Computed values

r2SCAN+rVV10 gives Se$_{2}$W [P6$_{3}$mc, No. 186] a W phonon band center of 168 cm-1 and a Se phonon band center of 201 cm-1.

r2SCAN+rVV10 predicts that spinel CdDy$_{2}$S$_{4}$ has a Dy phonon band center of 107 cm-1, a Cd phonon band center of 99 cm-1 and a S phonon band center of 237 cm-1.

r2SCAN+U predicts that Co$_{2}$O$_{4}$Sr [P2$_{1}$/m, No. 11] has a Sr phonon band center of 164 cm-1, a Co phonon band center of 341 cm-1 and an O phonon band center of 494 cm-1.

r2SCAN predicts that B$_{4}$WY [Pbam, No. 55] has an Y phonon band center of 192 cm-1, a W phonon band center of 185 cm-1 and a B phonon band center of 613 cm-1.

r2SCAN+U predicts that colquiriite-type CaF$_{6}$LiNi has a Li phonon band center of 356 cm-1, a Ca phonon band center of 219 cm-1, a Ni phonon band center of 292 cm-1 and a F phonon band center of 287 cm-1.

r2SCAN predicts that Ba$_{2}$H$_{7}$O$_{7}$Tl [C2/c, No. 15] has a Tl phonon band center of 101 cm-1, a Ba phonon band center of 94 cm-1, an O phonon band center of 325 cm-1 and a H phonon band center of 1625 cm-1.

r2SCAN gives Nd3UO6Cl3 [P63/m] a Nd phonon band center of 118 cm-1, a U phonon band center of 159 cm-1, an O phonon band center of 399 cm-1 and a Cl phonon band center of 167 cm-1.

r2SCAN gives L21 DyAg2In a Dy phonon band center of 100 cm-1, an Ag phonon band center of 86 cm-1 and an In phonon band center of 102 cm-1.

r2SCAN+rVV10 gives AgLaSeSrTe$_{2}$ [Cmcm, No. 63] an Ag phonon band center of 84 cm-1, a Sr phonon band center of 88 cm-1, a La phonon band center of 105 cm-1, a Te phonon band center of 96 cm-1 and a Se phonon band center of 130 cm-1.

r2SCAN predicts that MgTiIr2 [Fm-3m] has a Mg phonon band center of 338 cm-1, a Ti phonon band center of 258 cm-1 and an Ir phonon band center of 134 cm-1.

r2SCAN predicts that Ba$_{2}$O$_{6}$RhTa [P6$_{3}$/mmc, No. 194] has a Ba phonon band center of 103 cm-1, a Rh phonon band center of 257 cm-1, a Ta phonon band center of 186 cm-1 and an O phonon band center of 421 cm-1.

r2SCAN gives B$_{4}$Gd$_{2}$O$_{9}$ [P$\bar{1}$, No. 2] a Gd phonon band center of 134 cm-1, a B phonon band center of 858 cm-1 and an O phonon band center of 552 cm-1.

r2SCAN predicts that Cr$_{2}$MgSe$_{4}$ [Fd$\bar{3}$m, No. 227] has a Mg phonon band center of 250 cm-1, a Cr phonon band center of 224 cm-1 and a Se phonon band center of 155 cm-1.

r2SCAN predicts that beta-BaO$_{6}$P$_{2}$ has a Ba phonon band center of 90 cm-1, a P phonon band center of 632 cm-1 and an O phonon band center of 517 cm-1.

r2SCAN+rVV10 predicts that AlGeS [R$\bar{3}$m, No. 166] has an Al phonon band center of 293 cm-1, a Ge phonon band center of 203 cm-1 and a S phonon band center of 236 cm-1.

r2SCAN+rVV10 gives Cd3PCl3 [P-3m1] a Cd phonon band center of 92 cm-1, a P phonon band center of 311 cm-1 and a Cl phonon band center of 149 cm-1.